Computed values

GW (G0W0@PBE) gives Cd3Zn3Te2S2Se2 (No. 8) a calculated band gap Eg of 1.02 eV.
AM05 predicts that Co2AuS4 (No. 141) has an average DOS within approximately ±0.4 eV of the Fermi level of 0.455 states/eV per atom.
r2SCAN predicts that the (100) surface plane of Al2BiSbO8 (No. 65) (9.6 Å film) has an average nearest-neighbor distance ⟨dNN⟩ of 1.917 Å, a film thickness (nucleus to nucleus) of 8.893 Å and a shortest interatomic distance of 1.818 Å.
PBEsol predicts that YLu2AlN (No. 123) has an average DOS within approximately ±0.4 eV of the Fermi level of 0.385 states/eV per atom and an E_mix (ref. Y3AlN and Lu3AlN, both Pm-3m) of 5.527 meV atom⁻¹.
rVV10 gives NpSn3 (No. 123) an average DOS within approximately ±0.4 eV of the Fermi level of 1.435 states/eV per atom and a maximum atom-resolved spin moment of 3.815 μ_B. When NpSn3 (AuCu3 type, Pm-3m) is measured, the ordered moment is 0.3 μB (for Np, Mössbauer resonance).
r2SCAN gives La3Pt4Cd4 (No. 71) an average volume per atom of 23.2 Å³ per atom.
r2SCAN gives a neutral vacancy on the Zn sublattice (VZn) in Y3PdZn3Si2 (No. 157) (27-atom cell) an average DOS within approximately ±0.4 eV of the Fermi level of 0.396 states/eV per atom.
HSE06+D3(BJ) predicts that a two-dimensional crystal of TaSe2 (No. 64) (2 layers) has an average DOS within approximately ±0.2 eV of the Fermi level of 0.682 states/eV per atom.
rVV10 gives Pt2Se3Te (No. 10) an average DOS within approximately ±0.4 eV of the Fermi level of 0.340 states/eV per atom.
PBEsol gives a neutral Cr-on-Pt antisite (next to 4 Cr and 8 Pt) in CrPt6In (P4/mmm) (32-atom cell) (remark: doubtful) a mean outward relaxation of the nearest neighbours around the defect of -0.043 Å and a greatest distance moved by any host atom of 0.056 Å.
PBEsol gives MgCu3O4 (No. 221) an E_form of -1.11 eV per atom.
HSE06 gives the (101) surface plane of Sc5Au4In (No. 123) (9.9 Å film) a WF of 3.78 eV.
LDA predicts that a neutral vacancy on the Mg sublattice (VMg) (site 1 of 3) in Mg6CrMnO8 (No. 123) (32-atom cell) has an average DOS within approximately ±0.4 eV of the Fermi level of 0.073 states/eV per atom, a near-EF spin polarization of 99.94 %, a net magnetic moment of the simulation cell (spin only) of 16 μ_B and a maximum atom-resolved spin moment of 4.492 μ_B.
r2SCAN gives Ru substituting for Ge in α-PbO2-type GeO2 (Pbcn) (1 in 8) a net magnetic moment of the simulation cell (spin only) of 2 μ_B.
r2SCAN gives Cu8Ge (No. 139) an average volume per atom of 11.8 Å³ per atom.
r2SCAN gives Sr2Pd3CuSb4 (P-4m2) a unit cell dimension a of 4.629 Å and a cell length c of 10.86 Å.
HSE06 gives Ni substituting for Fe (NiFe) (site 1 of 2) in Fe3O4 (No. 38) (1 in 18) a net magnetic moment of the simulation cell (spin only) of 2 μ_B.
r2SCAN gives a neutral As-on-P antisite in InGa3PAs3 (R3m) (32-atom cell, from the pure elements) an energy of formation of -0.03 eV.
r2SCAN gives a (11-20)-cut slab of BaRhCu2 (about 8 Å thick (on the ordered crystal's own axes), with Pd for the outermost Cu) a calculated band gap Eg of 0.00 eV.
MS0 predicts that As substituting for Si (AsSi) in sillimanite (Al2SiO5) (No. 62) (1 in 4) has a net magnetic moment of the simulation cell (spin only) of 1 μ_B and a maximum atom-resolved spin moment of 0.222 μ_B.
SCAN gives a neutral Se vacancy (next to 4 Ni) in PdNi5Se8 (I-4m2) (28-atom cell, from the pure elements) (remark: doubtful: it includes the strain energy of another functional's geometry) an energy of formation of 1.79 eV.
PBEsol gives the (100) surface plane of BaHAt (No. 129) (7.1 Å film) a conduction band minimum below the vacuum level of 1.74 eV.
vdW-DF2 gives the (0001) surface plane of Ti6Bi2N (No. 164) (14.4 Å film) (remark: doubtful: it includes the strain energy of another functional's geometry) a surface energy γ of 1.14 J/m².
PBEsol gives the (10-10) surface plane of Mg4AuZn3 (No. 166) (4.0 Å film) a surface energy γ of 1.00 J/m².
r2SCAN gives a neutral vacancy on the Pt sublattice (VPt) in PtAgF6 (No. 163) (48-atom cell) a mean outward relaxation of the nearest neighbours around the defect of 0.292 Å and a greatest distance moved by any host atom of 0.379 Å.
HSE06 gives the (111) surface plane of Rh3Ni (No. 221) (8.6 Å film) a calculated band gap Eg of 0.00 eV.
HSE06 predicts that a neutral vacancy on the Mo sublattice (VMo) (site 2 of 2) in MoRuRhCo (No. 6) (32-atom cell, from the pure elements) (remark: doubtful: it includes the strain energy of another functional's geometry) has an energy of formation of -4.00 eV.
DD-RSH-CAM gives Na substituting for Cu in Cu2O (Pn-3m) (1 in 16) a calculated largest eigenvalue gap in the neighborhood of the Fermi level of 2.341 eV and a calculated energy of the lowest unoccupied state relative to the highest occupied state of 2.341 eV. When undoped Cu2O (cuprite, Pn-3m) is measured, the band gap is 2.1 eV.
HSE06 predicts that Ag substituting for Si (AgSi) in beta-Mg2SiO4 (1 in 8) has a unit cell dimension a of 5.750 Å, a b-axis length of 11.54 Å, a cell length c of 8.336 Å, an average bond length at the dopant site (4 nearest neighbors) of 2.040 Å and a change in average atomic volume of 2.768 %.
WC predicts that the (100) surface plane of Sr3As2 (No. 71) (13.7 Å film) (remark: doubtful: it includes the strain energy of another functional's geometry) has a surface energy γ of 0.75 J/m².
HSE06 gives ScGaAl8N10 (No. 8) an average volume per atom of 10.9 Å³ per atom.
N12 predicts that Mg substituting for Ag (MgAg) (10-fold site) in LaAg9Zn3 (No. 2) (1 in 18) (remark: doubtful: it includes the strain energy of another functional's geometry) has a ΔE_sub of -0.17 eV.